| Formula | Space group | System | Method | Remark | Result |
|---|---|---|---|---|---|
| Sr2BiIn3O8 | R3m | at 600 K | r2SCAN meta-GGA | - | grain-interior phonon thermal conductivity parallel to a at 100 nm grain size 1.9 W/mK; κL ∥ b (within one 100 nm grain) 1.9 W/mK; intragrain lattice thermal conductivity along c for a grain size of 100 nm 1.5 W/mK |
| Ir4 P1 Si1 | P4/mmm, No. 123 | - | PBEsol + spin-orbit coupling | - | electrical resistivity at 300 K 8.5 μΩ·cm |
| Bi2FeO(SeO3)2Cl3 | P21/m | - | r2SCAN+U+rVV10 | - | average on-site IFC (Bi) 135 N/m; average on-site IFC (Fe) 237 N/m; average on-site IFC (Se) 502 N/m; average on-site IFC (Cl) 58 N/m; average on-site IFC (O) 205 N/m |
| Cu2HgSiSe4 | Pmn21 | - | r2SCAN + spin-orbit coupling | The undoped crystal's own electrons and holes change the coefficient by 10 μV/K or more up to 10¹⁹ per cm³ at 600 K and up to 10²⁰ at 900 K, and the second set's often at heavier doping and lower temperature too. Those values, of which some even have their sign reversed, hang on the gap, and on giving electrons and holes the same relaxation time. r2SCAN usually makes a gap too narrow. HSE06 gives these bands a gap of 1.01 eV | intrinsic a-axis conductivity per unit relaxation time (σa/τ) at T = 300 K 0.0057 ×10¹⁸ per Ω m s; intrinsic a-axis conductivity per unit relaxation time (σa/τ) at T = 600 K 0.26 ×10¹⁸ per Ω m s; intrinsic a-axis conductivity per unit relaxation time (σa/τ) at T = 900 K 1.1 ×10¹⁸ per Ω m s; σb/τ (undoped, 300 K) 0.0040 ×10¹⁸ per Ω m s; σb/τ (undoped, 600 K) 0.18 ×10¹⁸ per Ω m s; σb/τ (undoped, 900 K) 0.75 ×10¹⁸ per Ω m s |